DFT results

- Ba2Bi2O5 (Pbam): the study of doping limits (r²SCAN, against HSE06's band edges) E<sub>F</sub> − E<sub>V</sub> at the p-type doping limit -0.52 eV
- Ti2Ru4SnGe (P4/mmm): r2SCAN ΔH<sub>f</sub> -0.69 eV atom⁻¹